Computed values

r²SCAN run on Hf₆CuSb₂ (hafnium copper antimonide) (P6̄2m, No. 189) finished: ε′(633 nm) = 2.9, imaginary relative permittivity (2nk) at 633 nm = 18
r²SCAN run on intermetallic PtAuZn₄ (C2/m, No. 12) finished: ε′(633 nm) = -13, imaginary relative permittivity (2nk) at 633 nm = 11
HSE06 run on NiSeO₂ (C2, No. 5) finished: calculated electronic band gap = 2.04 eV
r2SCAN+rVV10 shifted to the HSE06 gap run on BiGa2Se4 (P4/nnc) finished: long-wavelength refractive index = 2.87, optical dielectric constant = 8.21, refractive index at 589 nm = 3.18, birefringence Δn at long wavelengths = 0.077, birefringence Δn at 589 nm = 0.126, Abbe no. = 6.7
r²SCAN run on intermetallic PdAgAu₂ (Fm3̄m, No. 225), 197Au Mössbauer spectrum finished: quadrupole splitting (QS) at the Au site = 0.00 mm/s
r²SCAN run on intermetallic Ca₆Mg₇ (R3̄m, No. 166) finished: bare intraband plasma frequency ħω_p = 4.26 eV, smallest eigenvalue of the unscreened plasma frequency tensor = 4.18 eV, lowest bulk plasmon energy = 9.67 eV, negative of the ratio of the real to the imaginary part of the permittivity at 633 nm = 3.0, solar-weighted absorptance of an optically thick sample = 18 %, luminous transmittance T_lum for a 10 nm thin film = 56 %
r²SCAN run on AgAu5 (P-62m) finished: imaginary part of the dielectric constant due to interband transitions at 0.5 eV = 43, imaginary part of the dielectric constant due to interband transitions at 0.75 eV = 10, imaginary part of the dielectric constant due to interband transitions at 1 eV = 4.3, imaginary part of the dielectric constant due to interband transitions at 1.25 eV = 2.5, imaginary part of the dielectric constant due to interband transitions at 1.5 eV = 2.3, imaginary part of the dielectric constant due to interband transitions at 2 eV = 2.3
r²SCAN run on intermetallic Mg₅ZrIr₆ (Cmmm, No. 65) finished: ε′(633 nm) = -2.1, imaginary relative permittivity (2nk) at 633 nm = 16
r²SCAN run on tau-Mo₂Co₂₁B₆ finished: D(E_F) = 0.76 per eV per atom
r²SCAN run on Sr₂Rh₄ZnSb₃ (strontium rhodium zinc antimonide) (P4̄m2, No. 115) finished: Sb 5p orbital occupancy per atom = 3.6, occupied Sb 5p band center relative to the Fermi level = -3.71 eV
r2SCAN+rVV10 run on KLu(C₂O₄)₂·4H₂O (I4₁/a, No. 88) finished: elastic stiffness constant C11 = 105 GPa, elastic stiffness constant C12 = 23.2 GPa, elastic stiffness constant C13 = 19.5 GPa, elastic stiffness constant C33 = 44.7 GPa, elastic stiffness constant C44 = 13.3 GPa, elastic stiffness constant C66 = -0.1 GPa
r²SCAN run on La₂PtSi (lanthanum platinum silicide) (Amm2, No. 38) finished: bare intraband plasma frequency ħω_p = 2.57 eV, smallest eigenvalue of the unscreened plasma frequency tensor = 2.08 eV, lowest bulk plasmon energy = 12.81 eV, negative of the ratio of the real to the imaginary part of the permittivity at 633 nm = 0.03, solar-weighted absorptance of an optically thick sample = 47 %, luminous transmittance T_lum for a 10 nm thin film = 30 %